Calculated properties

rhombohedral InKI₂ (R3m)
functional: HSE06 hybrid DFT
a: 4.912 Å
c-axis lattice parameter: 25.96 Å
D_calc: 3.745 g/cm3
mean nearest-neighbor separation: 3.549 Å
mean interatomic distance between indium and its 6 nearest neighbouring atoms: 3.540 Å

beta-RhLiO₂
functional: r2SCAN meta-GGA
a: 8.477 Å
D_calc: 6.186 g/cm3
mean nearest-neighbor separation: 2.093 Å